| Compound | Symmetry | Case | Functional | Remark | Result | experiment |
|---|---|---|---|---|---|---|
| Th2NAsO | P3m1, No. 156 | - | DFT (PBEsol) | - | volume 19.4 Å^3/atom | - |
| L12 Mn3Ge | Pm-3m, No. 221 | - | AM05 | - | net magnetization 1.79 Bohr magnetons per atom | Mn3Ge (D0_22, I4/mmm): saturation moment per atom 0.23 μB (298 K, composition Mn3.4Ge) |
| Nb3Rh | Pm-3n, No. 223 | (111) biaxial strain, ε = +2% | DFT (r2SCAN) | - | lattice parameter a 5.181 Å; density 9.125 g/cm3; mean nearest-neighbour distance 2.658 Å; min. Rh–1NN distance 2.860 Å; longest Rh–X distance (X = first-shell neighbor) 2.932 Å; strain perpendicular to the (111) plane -2.131 % | unstrained Nb3Rh (A15, Pm-3n): a = 5.115 Å (quenched from 1000 C, X-ray diffraction) |
| BaSrAg2Ga6 | Amm2, No. 38 | - | MACE-MPA-0 (machine-learned potential) | - | bulk elastic modulus 44 GPa | - |
| Mg3ZnSe4 | Amm2, No. 38 | - | hybrid DFT (HSE06) | - | volume 25.6 Å^3/atom | - |
| lanthanum disulfide | Immm, No. 71 | - | DFT (PBEsol) | - | mean clamped-ion dielectric constant 6.441; static refractive index n(0) averaged over directions 2.538 | - |
| Mg4Cd2Te3S3 | P1 | - | PET-OMAD-S+D3(BJ) (machine-learned potential) | - | enthalpy of formation -0.87 eV atom⁻¹ | - |
| LiNbPtZn | F-43m, No. 216 | - | evGW0@PBEsol | - | theoretical E_g 0.91 eV | - |
| Sr2Ca2SbBiO | I4mm | +2% uniaxial strain along [001] | DFT (r2SCAN) | - | lattice parameter a 4.795 Å; lattice constant c 17.43 Å; density 4.992 g/cm3; mean nearest-neighbour distance 2.805 Å; min. Sb–1NN distance 3.313 Å; longest Sb–X distance (X = first-shell neighbor) 3.462 Å | - |
| Rb2AlH5 | P4/mmm, No. 123 | - | DFT (PBEsol) | - | c13 11.59 GPa; c33 58.65 GPa; c44 18.96 GPa; VRH Poisson's ratio 0.195; polycrystalline longitudinal elastic wave velocity v_l 4.084 km/s; S-wave velocity of the polycrystalline material 2.514 km/s | - |
| Ba4Se3Te | Pmmm, No. 47 | - | r2SCAN+rVV10 | - | theoretical minimum direct band gap 2.140 eV | - |
| BaSrCa3O5 | Cm, No. 8 | - | r2SCAN+D3(BJ) | doubtful | direction-averaged hole mass m_h (harmonic mean) 0.949 m_0 | - |
| HgZn4Te5 | R3m, No. 160 | at 1 GPa | DD-r2SCANH+SOC | - | theoretical E_g 1.23 eV | - |
| GdInAl3 | I4mm, No. 107 | - | DFT (PBEsol) | not the ground state | enthalpy of formation -0.21 eV atom⁻¹ | - |
| cobalt phosphosulfide | Pmn21, No. 31 | [100] axis strained uniaxially by -2% | optB88-vdW | - | volume 13.6 Å^3/atom | - |
| V2Zn5Fe | C222, No. 21 | - | DFT (r2SCAN) | - | density 7.495 g/cm3; cell parameter along the b axis 5.994 Å; lattice constant c 5.979 Å | - |
| L12 Pd3Sn | Pm-3m | -1.5% biaxial strain in the (111) plane | DFT (LDA) | - | lowest zone-center optical phonon frequency (negative if imaginary) 115.5 cm-1 | - |
| MgHgZn2Te4 | R3m, No. 160 | - | optB88-vdW | - | effective mass of electrons 0.05 m_0 | - |
| Cu2InGaSe2Te2 | C2, No. 5 | +3% (001) biaxial strain, out-of-plane dimension fixed | DFT (PBEsol) | without LO-TO splitting | highest Γ-point phonon frequency 193 cm-1 | - |
| PtRh3Cu2Al6 | I4mm | - | r2SCAN+SOC | - | volume 13.3 Å^3/atom | - |
| LiVTe2 | P63/mmc, No. 194 | (0001) biaxial strain, ε = +1% | DFT (PBEsol) | - | volume 21.1 Å^3/atom | - |
| La2ZrInO | P4/mmm, No. 123 | - | DFT (r2SCAN) | - | mean density of states in a window of roughly ±0.2 eV centred on E_F 0.926 states/eV per atom; unscreened plasma energy averaged over polarisation directions 3.186 eV; intraband plasma energy for polarisation parallel to the basal plane 2.993 eV; Drude plasma energy ħω_p along the c axis 3.540 eV; bulk resistivity × MFP, directional mean 16.30 10⁻¹⁶ Ω m²; resistivity–mean free path product in the basal plane 20.00 10⁻¹⁶ Ω m² | - |
| K2ScInO4 | P2/m, No. 10 | - | DFT (LDA) | - | enthalpy of formation -2.46 eV atom⁻¹ | - |
| Sc3Au2Zn3 | P-62m | - | DFT (r2SCAN) | - | enthalpy of formation -0.55 eV atom⁻¹ | - |
| CaZn4Se4Te | Imm2, No. 44 | under +3% shear between [100] and [010] | DFT (r2SCAN) | - | lowest zone-center optical phonon frequency (negative if imaginary) 26.20 cm-1; mean clamped-ion dielectric constant 6.111; static refractive index n(0) averaged over directions 2.472 | - |
| NbCo2Cu | Fm-3m, No. 225 | (001) biaxial strain, ε = -1.5% | hybrid DFT (HSE06) | - | lowest zone-center optical phonon frequency (negative if imaginary) 204.7 cm-1 | - |
| ferroelectric LiTaO3 | R3c | +4.5% biaxial strain in the (0001) plane | HSE06+BSE | - | lowest direct exciton binding energy 0.598 eV; energy of the lowest optically active exciton 4.693 eV; BSE refractive index at 589 nm 2.302 | unstrained LiTaO3 (R3c): refractive index 2.18 (at 633 nm, zero field) |
| Mg2Sn3S3Se2 | R-3m, No. 166 | - | rSCAN | - | theoretical minimum direct band gap 0.490 eV | - |
| HgHfF6 | R-3, No. 148 | - | PET-MAD-S 1.6 (machine-learned potential) | doubtful: it relaxed to a cell whose proportions differ from the given one's by over 8%; without LO-TO splitting | highest Γ-point phonon frequency 613 cm-1 | - |
| Mg3ZnS3Te | Pm, No. 6 | - | r2SCAN+rVV10 | - | direction-averaged hole mass m_h (harmonic mean) 0.409 m_0 | - |
| Ta3ZrW2 | P4/mmm, No. 123 | [001] axis strained uniaxially by +3% | DFT (LDA) | - | mean density of states in a window of roughly ±0.2 eV centred on E_F 0.939 states/eV per atom; energy relative to the unstrained structure 9.630 meV atom⁻¹; uniaxial stress (tension positive) 6.030 GPa | - |
| BeSe2 | C2/m, No. 12 | - | DFT (PBEsol) | - | enthalpy of formation -0.23 eV atom⁻¹ | - |